Ge3Si5 [P3m1, trigonal], [1-100], [11-20] shear strain component = +3.6% by GGA-PBE => average nearest-neighbor distance 2.396 Å, minimum first-shell distance around Ge 2.405 Å, longest Ge bond length in the first coordination shell 2.451 Å
alpha-O3W [P4/nmm, tetragonal], under biaxial strain of -1.5% in the (100) plane, other dimensions fixed by GGA-PBEsol => average nearest-neighbor distance 1.829 Å, minimum first-shell distance around O 1.772 Å, longest O bond length in the first coordination shell 1.887 Å
perovskite CdCsF3, under biaxial strain of -2.4% in the (001) plane, other dimensions fixed by GGA-PBEsol => average nearest-neighbor distance 2.366 Å, minimum first-shell distance around Cd 2.175 Å, longest Cd bond length in the first coordination shell 2.229 Å
O6SnSr2Zr [P4/m, tetragonal], under biaxial strain of +2% in the (001) plane, other dimensions fixed by GGA-PBEsol => average nearest-neighbor distance 2.196 Å, minimum first-shell distance around Sn 2.074 Å, longest Sn bond length in the first coordination shell 2.081 Å
NbO8Ti3 [C222, orthorhombic], [100], [010] shear strain component = +1.5% by GGA-PBE => average nearest-neighbor distance 1.967 Å, minimum first-shell distance around Ti 1.944 Å, longest Ti bond length in the first coordination shell 2.018 Å
Au2PPbSb [Amm2, orthorhombic], under biaxial strain of +4.5% in the (001) plane, other dimensions fixed by GGA-PBE => average nearest-neighbor distance 2.578 Å, minimum first-shell distance around Sb 2.608 Å, longest Sb bond length in the first coordination shell 2.708 Å
Sb2SeTe2, 2D form, ε_biax = +3.6% in plane by GGA-PBEsol => average nearest-neighbor distance 2.969 Å, separation of the outermost nuclei along the surface normal 6.960 Å, minimum first-shell distance around Te 3.006 Å, longest Te bond length in the first coordination shell 3.161 Å
O5SnW [Pm, monoclinic], under biaxial strain of +1.6% in the (001) plane, other dimensions fixed by GGA-PBEsol => average nearest-neighbor distance 1.900 Å, minimum first-shell distance around O 1.798 Å, longest O bond length in the first coordination shell 2.198 Å
MnO4Ti [Cmmm, orthorhombic], under biaxial strain of +2.4% in the (100) plane, other dimensions fixed by DFT-LDA => average nearest-neighbor distance 1.899 Å, minimum first-shell distance around O 1.888 Å, longest O bond length in the first coordination shell 2.031 Å
SbVTe4 [Pmn21], -3% biaxial strain in the (001) plane, other dimensions held by PBE+D3(BJ) => average nearest-neighbor distance 2.751 Å, minimum first-shell distance around Te 2.684 Å, longest Te bond length in the first coordination shell 3.268 Å
BaAlGe [P-6m2], +2.25% biaxial strain in the (0001) plane, other dimensions held by GGA-PBE => average nearest-neighbor distance 2.944 Å, minimum first-shell distance around Al 2.588 Å, longest Al bond length in the first coordination shell 2.588 Å
HfZrO4 [Pc], +1.6% biaxial strain in the (001) plane, other dimensions held by r²SCAN => average nearest-neighbor distance 2.076 Å, minimum first-shell distance around Zr 2.053 Å, longest Zr bond length in the first coordination shell 2.311 Å